PET-OMat-S (machine-learned potential) predicts that MgZn₄Se₃Te₂ (space group R3m, rhombohedral) ((0001) in-plane biaxial strain of +2%) has an energy relative to the unstrained cell of 5.911 meV/atom and a mean in-plane stress, positive in tension of 1.706 GPa.
DFT (PBEsol) predicts that LiCuInAlTe₄ (space group I-4, tetragonal) (uniaxial strain ε = +1% along [110]) has an energy relative to the unstrained cell of 0.437 meV/atom and a uniaxial stress, positive in tension of 0.475 GPa.
PET-OMAD-S (machine-learned potential) gives Cu₂HgGeSe₂Te₂ (space group Fmm2, orthorhombic) ((010) in-plane biaxial strain of -1.6%) an energy relative to the unstrained cell of 3.789 meV/atom and a mean in-plane stress, positive in tension of -1.500 GPa.
BLYP gives Ge2N2O (space group Cmc21) (+2% uniaxial strain along [010], other dimensions held) an energy relative to the unstrained cell of 2.475 meV/atom and a uniaxial stress, positive in tension of 2.608 GPa.
DFT (PBEsol) predicts that bismuth oxyselenide (space group I4/mmm, tetragonal) (strained +4.5% in shear between [001] and [110]) has an energy relative to the unstrained cell of 2.330 meV/atom and a shear stress of 0.964 GPa.
MS2 predicts that zincblende Si₀.₅Ge₀.₅ (uniaxial strain ε = +1.2% along [001]) has an energy relative to the unstrained cell of 1.313 meV/atom and a uniaxial stress, positive in tension of 1.456 GPa.
r2SCAN meta-GGA predicts that MgHg₆Se₅Te₂ (space group R3m, rhombohedral) ((0001) in-plane biaxial strain of -2.4%) has an energy relative to the unstrained cell of 8.790 meV/atom and a mean in-plane stress, positive in tension of -1.912 GPa.
DFT (PBEsol) predicts that ordered Sn₀.₂₅Si₀.₇₅ (space group R3m, rhombohedral) ((0001) in-plane biaxial strain of -1.6%) has an energy relative to the unstrained cell of 6.463 meV/atom and a mean in-plane stress, positive in tension of -2.635 GPa.
DFT (PBEsol) gives BaLaAgS₃ (space group Cmcm, orthorhombic) (uniaxial strain ε = +3% along [001]) an energy relative to the unstrained cell of 5.049 meV/atom and a uniaxial stress, positive in tension of 2.093 GPa.
optB86b-vdW gives Be₂SnSiP₄ (space group I-4, tetragonal) ((001) in-plane biaxial strain of +1%) an energy relative to the unstrained cell of 1.695 meV/atom and a mean in-plane stress, positive in tension of 1.485 GPa.
PET-OMat-S (machine-learned potential) predicts that GaAl₄N₂P₃ (space group I-4m2, tetragonal) ((001) in-plane biaxial strain of +1.6%, no out-of-plane cell relaxation) has an energy relative to the unstrained cell of 6.164 meV/atom and a mean in-plane stress, positive in tension of 3.737 GPa.
DFT (PBEsol) predicts that NaLiZrSe3 (space group C2/m) (+1.6% biaxial strain in the (001) plane) has an energy relative to the unstrained cell of 3.044 meV/atom and a mean in-plane stress, positive in tension of 1.371 GPa.
DFT (PBEsol) predicts that ordered Ge₀.₁₂₅Si₀.₈₇₅ (space group Pmm2, orthorhombic) ([001] axis strained by +3%, remaining dimensions unchanged) has an energy relative to the unstrained cell of 8.459 meV/atom and a uniaxial stress, positive in tension of 4.407 GPa.
MACE-MPA-0 (machine-learned potential) predicts that CV₂ (space group P-3m1, trigonal) (strained +3.6% in shear between [0001] and [1-100]) has an energy relative to the unstrained cell of 2.278 meV/atom and a shear stress of 1.754 GPa.
r2SCAN meta-GGA gives ordered Ga₀.₇₅Al₀.₂₅N (space group Amm2, orthorhombic) ([001] axis strained by +3%, remaining dimensions unchanged) an energy relative to the unstrained cell of 8.549 meV/atom and a uniaxial stress, positive in tension of 8.424 GPa.
r2SCAN meta-GGA predicts that beta-CuCNS (space group P6₃mc, hexagonal) (strained +3.6% in shear between [0001] and [1-100]) has an energy relative to the unstrained cell of 0.561 meV/atom and a shear stress of 0.296 GPa.
HISS+SOC gives rocksalt tin telluride (space group Fm-3m, cubic) (uniaxial strain ε = +3% along [110]) an energy relative to the unstrained cell of 1.133 meV/atom and a uniaxial stress, positive in tension of 1.307 GPa.
PBEsol+D3 predicts that Cd₂Zn₄SeS₅ (space group P1, triclinic) (uniaxial strain ε = +3% along [001]) has an energy relative to the unstrained cell of 4.212 meV/atom and a uniaxial stress, positive in tension of 2.202 GPa.
r2SCAN meta-GGA gives zincblende gallium nitride ((110) in-plane biaxial strain of +2.4%) an energy relative to the unstrained cell of 16.94 meV/atom and a mean in-plane stress, positive in tension of 9.658 GPa.
mBEEF predicts that gahnite (zinc aluminate) (uniaxial strain ε = -1.5% along [110]) has an energy relative to the unstrained cell of 2.044 meV/atom and a uniaxial stress, positive in tension of -4.745 GPa.
vdW-DF gives NaSr₂LaSe₄ (space group P2/m, monoclinic) ((001) in-plane biaxial strain of -1%) an energy relative to the unstrained cell of 1.367 meV/atom and a mean in-plane stress, positive in tension of -0.722 GPa.
r²SCAN+SOC gives rubidium tellurite (space group P321, trigonal) ((0001) in-plane biaxial strain of -0.75%) an energy relative to the unstrained cell of 0.467 meV/atom and a mean in-plane stress, positive in tension of -0.442 GPa.
DFT (PBEsol) predicts that Sc₂AlN₃ (space group I4/mmm, tetragonal) ((001) in-plane biaxial strain of -1%) has an energy relative to the unstrained cell of 3.011 meV/atom and a mean in-plane stress, positive in tension of -4.686 GPa.
DFT-LDA predicts that LiMgH₃ (space group R3c, rhombohedral) (strained +2.25% in shear between [11-20] and [1-100]) has an energy relative to the unstrained cell of 0.490 meV/atom and a shear stress of 0.784 GPa.